compound & system & method & remark & result \\
\hline
MgZnO2 (Pmc21) with Ga on 3.12% of the Zn sites (6.6×10²⁰ cm⁻³) & ordered alloy, periodic array of neutral dopants, at the undoped r2SCAN lattice, no spin-orbit coupling & LAK on r2SCAN geometries & not checked against measurements & calculated band gap of the undoped host 2.854 eV \\
Si dangling bond back-bonded to two Si and one O near the HfO2/Si(001) interface & 0.6 Å into the Si from interface 2, the lower (001) face of Si against HfO2, total charge 0, reaction: among the atoms of Si-F + H2O, a step that breaks Si-F, Hf-O, O-Hf, Hf-O and O-H and forms Si-O, O-Hf, O-H, Hf-F and Hf-O & HISS & one path at one site in one model; a more direct path may be much lower; an end point may not be fully relaxed; more than one step, with one saddle converged; not checked against measurements & energy of the transition state relative to the neutral passivated site alone and H2O in the gas 1.02 eV \\
OH-bearing a-Al2O3 + 3.6 HF(ads)/nm² in a rearranged geometry & removal of one surface atom as H2O(g), A = 1.11 nm² per surface cell & rev-vdW-DF2//r2SCAN+rVV10 & not checked against measurements; a rebuilt layer, which a real surface needn't reach; an upper bound; one patch of a glass that a learned potential made & removal energy (at the easiest site found, with any ligands taken from the surface) 1.13 eV \\
amorphous 10:1:1 indium-gallium-zinc oxide & In atom (bonded to 6 O; 3.50 Å from the defect) at interstitial H (charge -1; as H on metal; nearest metals In at 1.9 Å, In at 2.1 Å, Ga at 2.3 Å, Ga at 2.6 Å and In at 2.8 Å) & HSE06 on r2SCAN geometries & such values missed their lab check, which had only other elements; a learned potential made the glass; usually not the lowest form at this charge & quadrupole coupling C_Q of ¹¹⁵In 119 MHz \\